formula, symmetry, system, functional, remark, ballistic conductance normalised to width [G₀/nm], specific ballistic conductance G_b/A [×10¹⁵ S/m²], area-normalized ballistic conductance relative to bulk, σ/σ_bulk (same constant τ)
Ir, Fm-3m, "free-standing 0.44 nm thick (111) film, 2 atomic layers, 300 K, current along [10-1]", RPBE on rescaled r²SCAN geometries, not checked against measurements, 12.4, 2.14, 1.08, 0.721